| Compound | System | Functional | Remark | Adsorption energy ΔE_ads (exothermic negative) [eV] |
|---|---|---|---|---|
| atomic I adsorbed on Ru(0001) precovered with 0.6 cymene per nm² | 1.59 nm² cell, cymene: p-cymene | rev-vdW-DF2 | this method missed its lab check on clean surfaces | -3.59 |